Computed values

| crystal | case | functional | remark | insertion energy of the intact molecule from the gas phase to a site beside the bond in the empty glass [eV] |
|---|---|---|---|---|
| amorphous carbon-doped silicon oxide (SiCOH) with a methyl/Si molar ratio of unity (represented by Si22C22O33H66) | reaction Si-CH3 + CH3OH → Si-OCH3 + CH4 of one molecule with one Si-CH3 bond, scissile bond of 1.85 Å chosen to give a low-energy transition structure, attacked Si center bearing 2 O and 2 C, departing C bearing 3 H and 1 Si, angled 111°, 111° and 112° from that bond | PBE0-D3(BJ) on r2SCAN+rVV10 geometries | not checked against measurements; the glass is a bond-switching model | -0.31 |
| glassy As2Se3 | reaction As-Se + HF → As-F + H-Se of one molecule with one As-Se bond, scission of a representative 2.4 Å bond, with 3 Se around the attacked arsenic and 2 As subtending 100° at the leaving selenium | PBE0-D3(BJ) on r2SCAN+rVV10 geometries | not checked against measurements; a learned potential made the glass | -0.34 |
| glassy GeS2 | reaction Ge-S + H2 → Ge-H + H-S of one molecule with one Ge-S bond, scission of a representative 2.22 Å bond, with 4 S around the attacked germanium and 2 Ge subtending 106° at the leaving sulfur | PBE0-D3(BJ) on r2SCAN+rVV10 geometries | not checked against measurements; a learned potential made the glass | -0.13 |
| silicon-rich hydrogenated amorphous silicon nitride (SiN:H) with 13% H (modelled as Si52N56H16) | reaction Si-H + HCl → Si-Cl + H2 of one molecule with one Si-H bond, at one 1.48 Å bond picked as typical, with the attacked Si bonded to 1 H, 2 N and 1 Si, and the leaving H to 1 Si | PBE0-D3(BJ) on r2SCAN+rVV10 geometries | not checked against measurements; the glass is a bond-switching model | 0.31 |
| glassy HfAl2O5 | reaction Hf-O + H2 → Hf-H + H-O of one molecule with one Hf-O bond, at one 2.09 Å bond chosen for a low-lying TS, where the attacked Hf has 6 O neighbors and the leaving O has 2 Al and 1 Hf, at 99° and 111° to the bond | r2SCAN on r2SCAN+rVV10 geometries | not checked against measurements; a learned potential made the glass; the search is unsure in glasses with a metal | 0.88 |
| hydrogenated amorphous SiC with 42 atomic percent hydrogen (simulated as Si40C44H60) | reaction Si-C + HCl → Si-Cl + H-C of one molecule with one Si-C bond, at a representative 1.88 Å Si–C bond, with the attacked Si coordinated by 4 C, and the leaving C by 2 H and 2 Si at 107°, 108° and 111° to that bond | PBE0-D3(BJ) on r2SCAN+rVV10 geometries | not checked against measurements; the glass is a bond-switching model | -0.34 |
| organosilicate glass (SiCOH) with 25% of its bridges as Si-CH2-Si (Si32C16O48H32 model) | reaction Si-C + H2S → Si-SH + H-C of one molecule with one Si-C bond, attack at the Si of one SiO2C2 unit, 1.86 Å bond taken as typical, leaving C attached to 2 H and 2 Si at 107°, 110° and 115° to this bond | r2SCAN+rVV10 | not checked against measurements; the glass is a bond-switching model | -0.48 |
| glassy TiO2 | reaction Ti-O + CH3OH → Ti-OCH3 + H-O of one molecule with one Ti-O bond, single reaction site picked for a low TS: breaking bond 2.08 Å, first shell of attacked Ti 5 O, first shell of leaving O 2 Ti, angle at leaving atom 143° | rev-vdW-DF2 on r2SCAN+rVV10 geometries | not checked against measurements; a learned potential made the glass; the search is unsure in glasses with a metal | 0.12 |